Calculated properties

Compound & System & Functional & Remark & Result \\
\hline
gaseous BCl2(O2CH) & name: dichloro(formato)borane & binary-encounter-Bethe (BEB) theory on Hartree-Fock orbitals with an ωB97M-V threshold & not checked against measurements & total electron impact ionisation cross-section at 12 eV 0.0410 Å² \\
gaseous GaF2(NH2) & name: amidodifluorogallium & binary-encounter-Bethe (BEB) theory on G0W0 levels//ωB97X-D3(BJ) & not checked against measurements & total electron impact ionisation cross-section at 12 eV 0.0829 Å²; total electron impact ionisation cross-section at 15 eV 0.402 Å²; total electron impact ionisation cross-section at 20 eV 1.73 Å²; total electron impact ionisation cross-section at 30 eV 3.98 Å²; total electron impact ionisation cross-section at 50 eV 6.38 Å²; total electron impact ionisation cross-section at 70 eV 7.31 Å² \\
gaseous AlH3 & name: aluminium trihydride & binary-encounter-Bethe (BEB) theory on G0W0 levels//ωB97X-D3(BJ) & not checked against measurements & total electron impact ionisation cross-section at 12 eV 0.111 Å²; total electron impact ionisation cross-section at 15 eV 0.950 Å²; total electron impact ionisation cross-section at 20 eV 2.41 Å²; total electron impact ionisation cross-section at 30 eV 3.97 Å²; total electron impact ionisation cross-section at 50 eV 4.73 Å²; total electron impact ionisation cross-section at 70 eV 4.62 Å² \\
gaseous TaCl5(C2H4) & name: pentachloro(ethylene)tantalum & binary-encounter-Bethe (BEB) theory on G0W0 levels//ωB97X-D3(BJ) & not checked against measurements & total electron impact ionisation cross-section at 12 eV 0.471 Å²; total electron impact ionisation cross-section at 15 eV 3.76 Å²; total electron impact ionisation cross-section at 20 eV 10.5 Å²; total electron impact ionisation cross-section at 30 eV 19.3 Å²; total electron impact ionisation cross-section at 50 eV 26.0 Å²; total electron impact ionisation cross-section at 70 eV 27.1 Å² \\
gaseous SiFBr & name: bromofluorosilylene & binary-encounter-Bethe (BEB) theory on G0W0 levels//ωB97X-D3(BJ) & not checked against measurements & total electron impact ionisation cross-section at 12 eV 0.411 Å²; total electron impact ionisation cross-section at 15 eV 1.61 Å²; total electron impact ionisation cross-section at 20 eV 3.56 Å²; total electron impact ionisation cross-section at 30 eV 6.15 Å²; total electron impact ionisation cross-section at 50 eV 8.04 Å²; total electron impact ionisation cross-section at 70 eV 8.33 Å² \\
gaseous SO & name: sulfur monoxide & binary-encounter-Bethe (BEB) theory on G0W0 levels//ωB97X-D3(BJ) & not checked against measurements & total electron impact ionisation cross-section at 12 eV 0.154 Å²; total electron impact ionisation cross-section at 15 eV 0.512 Å²; total electron impact ionisation cross-section at 20 eV 1.46 Å²; total electron impact ionisation cross-section at 30 eV 2.96 Å²; total electron impact ionisation cross-section at 50 eV 4.29 Å²; total electron impact ionisation cross-section at 70 eV 4.65 Å² \\
gaseous RuO2Br2 & name: dibromodioxoruthenium & binary-encounter-Bethe (BEB) theory on G0W0 levels//ωB97X-D3(BJ) & not checked against measurements & total electron impact ionisation cross-section at 12 eV 0.534 Å²; total electron impact ionisation cross-section at 15 eV 2.48 Å²; total electron impact ionisation cross-section at 20 eV 6.09 Å²; total electron impact ionisation cross-section at 30 eV 10.9 Å²; total electron impact ionisation cross-section at 50 eV 14.8 Å²; total electron impact ionisation cross-section at 70 eV 15.6 Å² \\
gaseous ScCl2(OMe) & name: dichloro(methoxo)scandium & binary-encounter-Bethe (BEB) theory on G0W0 levels//ωB97X-D3(BJ) & not checked against measurements & total electron impact ionisation cross-section at 12 eV 0.213 Å²; total electron impact ionisation cross-section at 15 eV 2.33 Å²; total electron impact ionisation cross-section at 20 eV 5.85 Å²; total electron impact ionisation cross-section at 30 eV 10.6 Å²; total electron impact ionisation cross-section at 50 eV 14.4 Å²; total electron impact ionisation cross-section at 70 eV 15.2 Å² \\
gaseous LaCl3(NHMe2) & name: trichloro(dimethylamine)lanthanum & binary-encounter-Bethe (BEB) theory on G0W0 levels//ωB97X-D3(BJ) & not checked against measurements & total electron impact ionisation cross-section at 12 eV 0.871 Å²; total electron impact ionisation cross-section at 15 eV 4.36 Å²; total electron impact ionisation cross-section at 20 eV 9.90 Å²; total electron impact ionisation cross-section at 30 eV 17.4 Å²; total electron impact ionisation cross-section at 50 eV 23.4 Å²; total electron impact ionisation cross-section at 70 eV 24.4 Å² \\
gaseous SbOBr3 & name: tribromooxoantimony & binary-encounter-Bethe (BEB) theory on G0W0 levels//ωB97X-D3(BJ) & not checked against measurements & total electron impact ionisation cross-section at 12 eV 0.364 Å²; total electron impact ionisation cross-section at 15 eV 3.02 Å²; total electron impact ionisation cross-section at 20 eV 7.46 Å²; total electron impact ionisation cross-section at 30 eV 13.0 Å²; total electron impact ionisation cross-section at 50 eV 17.0 Å²; total electron impact ionisation cross-section at 70 eV 17.5 Å² \\
gaseous InBr3(py) & name: tribromo(pyridine)indium & binary-encounter-Bethe (BEB) theory on G0W0 levels//ωB97X-D3(BJ) & not checked against measurements & total electron impact ionisation cross-section at 12 eV 2.03 Å²; total electron impact ionisation cross-section at 15 eV 6.43 Å²; total electron impact ionisation cross-section at 20 eV 13.1 Å²; total electron impact ionisation cross-section at 30 eV 21.9 Å²; total electron impact ionisation cross-section at 50 eV 28.6 Å²; total electron impact ionisation cross-section at 70 eV 29.6 Å² \\
gaseous ClO2 & name: chlorine dioxide & binary-encounter-Bethe (BEB) theory on G0W0 levels//ωB97X-D3(BJ) & not checked against measurements & total electron impact ionisation cross-section at 12 eV 0.0504 Å²; total electron impact ionisation cross-section at 15 eV 0.407 Å²; total electron impact ionisation cross-section at 20 eV 1.36 Å²; total electron impact ionisation cross-section at 30 eV 3.20 Å²; total electron impact ionisation cross-section at 50 eV 5.06 Å²; total electron impact ionisation cross-section at 70 eV 5.71 Å² \\
gaseous AlCl2(SH) & name: dichloro(sulfanyl)aluminium & binary-encounter-Bethe (BEB) theory on G0W0 levels//ωB97X-D3(BJ) & not checked against measurements & total electron impact ionisation cross-section at 12 eV 0.206 Å²; total electron impact ionisation cross-section at 15 eV 1.93 Å²; total electron impact ionisation cross-section at 20 eV 5.44 Å²; total electron impact ionisation cross-section at 30 eV 9.85 Å²; total electron impact ionisation cross-section at 50 eV 13.0 Å²; total electron impact ionisation cross-section at 70 eV 13.3 Å² \\
gaseous NbO(OH)3 & name: trihydroxooxoniobium & binary-encounter-Bethe (BEB) theory on G0W0 levels//ωB97X-D3(BJ) & not checked against measurements & total electron impact ionisation cross-section at 12 eV 0.0108 Å²; total electron impact ionisation cross-section at 15 eV 1.17 Å²; total electron impact ionisation cross-section at 20 eV 3.60 Å²; total electron impact ionisation cross-section at 30 eV 7.17 Å²; total electron impact ionisation cross-section at 50 eV 10.6 Å²; total electron impact ionisation cross-section at 70 eV 11.8 Å² \\
gaseous ZnCl2(NH3) & name: amminedichlorozinc & binary-encounter-Bethe (BEB) theory on G0W0 levels//ωB97X-D3(BJ) & not checked against measurements & total electron impact ionisation cross-section at 12 eV 0.441 Å²; total electron impact ionisation cross-section at 15 eV 2.20 Å²; total electron impact ionisation cross-section at 20 eV 4.88 Å²; total electron impact ionisation cross-section at 30 eV 8.76 Å²; total electron impact ionisation cross-section at 50 eV 12.0 Å²; total electron impact ionisation cross-section at 70 eV 12.8 Å² \\